RhBr3 (C2/m): calculated and measured properties

### Density
| source | value | notes |
|---|---|---|
| expt. | 5.56 g/cm³ | monoclinic |
| r2SCAN+rVV10 | 5.5 g/cm³ | calculated |
| HSE06+D3 | 5.313 g/cm³ | calculated |

### Formation energy
| source | value | notes |
|---|---|---|
| expt. | -50 kcal/mol, or -0.542 eV/atom | formation enthalpy, 298 K |
| expt. | -50.4 kcal/mol, or -0.546 eV/atom | formation enthalpy, 298 K |
| r2SCAN+rVV10 | -0.563 eV/atom | calculated |